Computed values

Q: What does HISS give for H interstitial (H_i) near the interface, o-HfO2(100) on a-SiO2 (3.5 Å into orthorhombic HfO2 from interface 1, bonded to 1 O in charge state +1 and to 3 Hf in charge state -1) (remark: one site in one model; the same calculation in HSE06 missed its lab check)?
A: The ε(+1/-1) above the valence band of orthorhombic-phase HfO2 is 4.66 eV.